orthorhombic AgAu2Sn (space group Cmc21) by WC (remark: doubtful) => near-Fermi-level density of states (DOS, window half-width ≈ 0.2 eV) 0.348 states/eV per atom